DFT results

When BH2OC(CH3)(CHC(CH3)(O))* on Ir(100) is calculated with optB88-vdW//rev-vdW-DF2 (remark: the same calculation in rev-vdW-DF2 missed its lab check on binding energies; a bond is so stretched that an adsorbate may be little more than its pieces; a lower, chelated state may have been missed; some starts fell apart, so it may be short-lived), the adsorption Gibbs free energy ΔG_ads(T, p) at T = 200 °C and p = 10 Pa, harmonic approximation is -0.79 eV, the adsorption Gibbs free energy ΔG_ads(T, p) at T = 300 °C and p = 10 Pa, harmonic approximation is -0.48 eV and the adsorption Gibbs free energy ΔG_ads(T, p) at T = 400 °C and p = 10 Pa, harmonic approximation is -0.18 eV.

We ran LAK on r2SCAN geometries on a Ga atom (bonded to 6 O; 3.67 Å from the defect) at interstitial H (charge -1; as a hydroxyl; nearest metals Ga at 2.4 Å, In at 2.7 Å, Ga at 3.0 Å, Ga at 3.3 Å and Ga at 3.4 Å) in amorphous In-Ga-Zn oxide (In:Ga:Zn = 1:4:1) (remark: such values missed their lab check; a learned potential made the glass; metals trap two of the electrons, and in HSE06 such forms are almost never as stable as charge +1; includes a lasting rearrangement of the glass) and found that its C_Q(⁷¹Ga) is 17.9 MHz.

When the gallium–niobium complex (GaZr–NbZr) in baddeleyite (ZrO2) (charge state +1, total spin 1/2, approximate point group C1) is calculated with HSE06 hybrid DFT (remark: a lower, rearranged state exists), the summed spin population Σρ(Ga) is -0.01 electrons, the summed spin population Σρ(Nb) is 0.00 electrons, the summed spin population Σρ(O) is 1.03 electrons and the summed spin population Σρ(Zr) is -0.03 electrons.

We ran optB88-vdW//rev-vdW-DF2 on the surface reaction H2O* → OH* + H* over Ru(0001) at a chd coverage of 1.9 per nm² (1.59 nm² cell, chd: 1,3-cyclohexadiene) (remark: the same calculation in rev-vdW-DF2 missed its lab check on clean surfaces' barriers) and found that its activation barrier relative to the adsorbed reactant is 0.63 eV and its reverse barrier referenced to the products adsorbed separately is 1.22 eV.

When a surface O atom (bonded to H and Si, and to In of the adsorbate; 0.1 Å above the adsorbate-free surface's top heavy atom) beside intact adsorbed InMe2(OiPr) on α-cristobalite SiO2(101) surface with 4.9 single silanol groups per nm² (coverage 0.61 × 10¹⁴ cm⁻²) is calculated with r2SCAN+rVV10 (remark: at best metastable, as a reacted form is lower), the internuclear distance of the oxygen-hydrogen bond is 0.97 Å, the internuclear distance of the oxygen-silicon bond is 1.66 Å and the interatomic distance of the O-In bond (substrate to adsorbate) is 2.37 Å.

When the dissociation of adsorbed CH3N into adsorbed CH2N and H on the Si/Ti-terminated Ti5Si3(0001) surface is calculated with harmonic transition-state theory on optB88-vdW//rev-vdW-DF2 (remark: the same calculation in rev-vdW-DF2 missed its lab check on barriers; the program warned about an electronic state), the log10 k_fwd (s⁻¹) at 200 °C is 5.0, the log10 k_fwd (s⁻¹) at 300 °C is 6.3, the log10 k_fwd (s⁻¹) at 400 °C is 7.3 and the 300 °C reverse rate constant per site at unit coverages, log10(k/s⁻¹) is -0.1.

When a Ga atom (bonded to 5 O; to 4 O without the defect; 2.91 Å from the defect) at interstitial H (charge +1; as a hydroxyl; nearest metals Ga at 2.3 Å, Ga at 2.8 Å, Ga at 2.9 Å, Zn at 2.9 Å and Ga at 3.1 Å) in gallium zinc oxide (amorphous, 5 Ga per 1 Zn) is calculated with r2SCAN meta-GGA (remark: not checked against measurements; a learned potential made the glass; without the cell's charged background, about 0.2 eV higher per unit of positive charge; with the core hole its sign may differ), the Ga 1s binding energy shift without final-state effects, relative to the Ga average in the defect-free film is 0.14 eV and the initial-state Ga 1s core-level shift (CLS) from the same atom's binding energy in the pristine structure is 0.12 eV.

We ran RPBE//r2SCAN+rVV10 on the reaction Al* + F* + H2O(g) → Al(OH)* + HF(g) at a top Al atom (originally bonded to 5 F) on α-AlF3(01-12) at its fivefold-coordinated site (1.92 nm² slab cell) (remark: not checked against measurements) and found that its ligand-uptake reaction energy is 0.17 eV.

We ran r2SCAN+rVV10 on HfO2 in the tetragonal P42/nmc structure with Lu replacing 6.25% of the cations, charge-balanced by vacancies on 1.56% of the O sites (epitaxially strained to the (001) plane of the polar phase at -2% biaxial strain, in its own lowest-energy orientation, single Hf30Lu2O63 SQS) (remark: not checked against measurements) and found that its short lattice constant of the pseudocubic cell is 4.929 Å, its intermediate-length cell edge in the pseudocubic setting is 5.104 Å and its largest pseudocubic lattice parameter is 5.134 Å.

When the gas-phase dissociative electron attachment e⁻ + As(NH2)(NHtBu)2 → As(NHtBu)2 + NH2⁻ is calculated with PBE0-D3(BJ)//ωB97X-D3(BJ) (remark: not checked against measurements), the thermodynamic energy threshold E_thr at 0 K is 2.31 eV.

When diffusion of the F interstitial or interstitialcy along the Σ7 (21-30) twin boundary in WC-type TaN is calculated with DFT (PBEsol) (remark: not checked against measurements), the E_seg relative to the same defect in bulk TaN (negative = bound) is -4.07 eV.

We ran r2SCAN with semicore states on an O atom (bonded to 1 Ga and 2 Zn at 1.80 to 1.97 Å) in gallium zinc oxide (amorphous, 2 Ga per 1 Zn) (non-defective cell, melt-quench realization 7) (remark: such values missed their lab check; a learned potential made the glass) and found that its ¹⁷O quadrupole coupling C_Q (eQV_zz/h) is 4.26 MHz.